crystal & space group & case & method & remark & result \\
\hline
A15 V$_{3}$Pt & Pm-3n & - & HISS & - & electronic density of states near the Fermi level (within about 0.4 eV) 0.659 states/eV per atom \\
Ga$_{2}$Se$_{2}$Te & I4$_{1}$md & chlorine replacing selenium (Cl$_\text{Se}$), 1 of 12 replaced & r2SCAN meta-GGA & - & average distance from the dopant site to its 3 nearest neighbors 2.882 Å; relative variation of the volume per atom 0.548 % \\
iridium palladium arsenide (IrPd$_{3}$As$_{8}$) & R-3 & phosphorus replacing arsenic (P$_\text{As}$) (next to 1 As and 3 Pd), 1 of 16 replaced & PET-OMat-S (machine-learned potential) & - & substitutional energy -0.03 eV \\
cesium potassium cadmium phosphide (Cs$_{2}$K$_{2}$CdP$_{2}$) & R-3m & - & r2SCAN meta-GGA & - & volume 41.1 Å3/atom \\
europium hydride (EuH$_{2}$) & Pnma & (001) surface plane, t$_{film}$ = 6.9 Å & DFT (PBEsol) & - & electron affinity (EA) 2.10 eV \\
Ba3Sr & Cmcm & neutral Ba vacancy (next to 4 Ba and 4 Sr), 32-atom cell & HISS & - & electronic density of states near the Fermi level (within about 0.4 eV) 1.310 states/eV per atom \\
intermetallic TiPdPb & F-43m & neutral titanium-on-palladium antisite defect (Ti$_\text{Pd}$), supercell size: 24 atoms & PBEsol+SOC & doubtful: the moment doesn't fit the electron count, so bands are partly filled on this k-mesh & net spin magnetisation per cell 3.554 μB; highest spin moment of any atom 0.985 μB; maximum absolute site-resolved orbital moment m$_{orb}$ 0.024 μB \\
rock salt RaO & - & substitutional Y impurity at the Ra site, on 1 of 16 sublattice sites & DFT (PBEsol) & doubtful: the moment doesn't fit the electron count, so bands are partly filled on this k-mesh & net spin magnetisation per cell 0.774 μB; highest spin moment of any atom 0.024 μB \\
CdHgSeTe & P3m1 & neutral Hg-on-Te antisite (next to 3 Cd and 1 Hg), 32-atom cell & DFT-LDA & - & calculated E$_{gap}$ (HOMO-LUMO) 0.000 eV \\
cobalt gallium selenide (Co$_{4}$GaSe$_{8}$) & I-4m2 & tellurium replacing selenium (Te$_\text{Se}$) (4-fold site), 1 of 16 replaced & HSE06 hybrid DFT & - & electronic density of states near the Fermi level (within about 0.4 eV) 0.298 states/eV per atom \\
RhSeI & P21/m & - & SevenNet-0+D3(BJ) (machine-learned potential) & doubtful: it relaxed to a cell whose proportions differ from the given one's by over 8% & polycrystalline shear modulus in the Voigt-Reuss-Hill approximation 9.82 GPa; polycrystalline Young's modulus (Hill) 25.46 GPa; Voigt-Reuss-Hill Poisson ratio ν$_{VRH}$ 0.296 \\
tantalum tungsten vanadium sulfide (TaWV$_{2}$S$_{8}$) & P-6m2 & nitrogen replacing sulfur (N$_\text{S}$) (site 4 of 4), 1 of 24 replaced & PBEsol+DMFT & - & maximum PM-phase persistent d-shell moment 0.576 μB; largest instantaneous d-electron local moment 1.847 μB \\